Calculations on BaZnAsH [P3m1] with PBEsol yield a mean electron effective mass of 0.19 electron masses.
With PBEsol, we obtain for anti-ThCr2Si2-type Gd2BiO2 (-2% (001) biaxial strain) a strain normal to the (001) plane of 1.392 %.
Calculations on Zr4Ta4Se3S [I4mm] with rVV10 yield a bulk modulus of 80 GPa.
With PET-MAD-S 1.6 (machine-learned potential), we obtain for Ra2SrHf2O7 [I4/mmm] a lowest optical phonon at the zone centre (negative if imaginary) of 32.16 cm⁻¹.
Calculations on Ga4AlP2As3 [R3m] with PET-OMat-S (machine-learned potential) yield a lowest optical phonon at the zone centre (negative if imaginary) of 44.63 cm⁻¹, a mean lattice thermal conductivity at 300 K of 25.06 W/(m K), a lattice thermal conductivity across the c axis at 300 K of 29.08 W/(m K) and a mean lattice thermal conductivity at 300 K with a single isotope of each element of 25.48 W/(m K).
With PBEsol on HSE06 bands with spin–orbit coupling, we obtain for AlBN2 [Pmc21] (-0.5% (001) biaxial strain) an electron mobility at 300 K (mean over directions) of 99.66 cm²/(V s), an electron mobility at 300 K (in the strained plane, on average) of 133.6 cm²/(V s), an electron mobility at 300 K (normal to the strained plane) of 31.82 cm²/(V s), a hole mobility at 300 K (mean over directions) of 61.75 cm²/(V s), a hole mobility at 300 K (in the strained plane, on average) of 80.35 cm²/(V s) and a hole mobility at 300 K (normal to the strained plane) of 24.54 cm²/(V s).
Calculations on CsAuF5 [C2/m] with HISS yield a lowest optical phonon at the zone centre (negative if imaginary) of 46.62 cm⁻¹.
Calculations on GeSb2S2Te2 [R3m] (sheared by +2.4% between the [11-20] and [0001] axes) with r²SCAN+rVV10 yield a lowest optical phonon at the zone centre (negative if imaginary) of 23.90 cm⁻¹.
Calculations on NaBa4CuC2O10 [I-42m] with HSE06 yield a calculated band gap of 2.75 eV.
With PBEsol, we obtain for NiCu5Sn2 [Amm2] (at the lattice parameters of AgCu5Sn2) a mean distance to the nearest neighbour of 2.609 Å and a mean distance from the Ni site to its 12 nearest neighbours of 2.731 Å.
With PBEsol, we obtain for RhPtNiAl3 [P3m1] (-3% (0001) biaxial strain) a density of states within about 0.2 eV of the Fermi level of 0.505 states/eV per atom, a Drude plasma energy (mean over directions) of 6.165 eV, a Drude plasma energy (in the basal plane) of 6.115 eV, a Drude plasma energy (along c) of 6.263 eV, a resistivity times mean free path, ρλ (mean over directions) of 8.904 10⁻¹⁶ Ω m² and a resistivity times mean free path, ρλ (in the basal plane) of 9.217 10⁻¹⁶ Ω m².
With r2SCAN, we obtain for Cs2CdMgI2Br4 [I4/mmm] a hole mass (harmonic mean over directions) of 0.951 m_e.
With PBEsol, we obtain for BeZn3S4 [P-43m] a mean electron effective mass of 0.23 electron masses.
Calculations on Ca2Pt3Si [R-3m] with SG4 yield a calculated band gap of 0.00 eV.
Calculations on NaSnAs [P3m1] with r2SCAN yield a mean electron effective mass of 0.24 electron masses.
Calculations on Ti3GaC [Cmcm] with PET-OMAD-S (machine-learned potential) yield a volume of 13.8 Å³ per atom.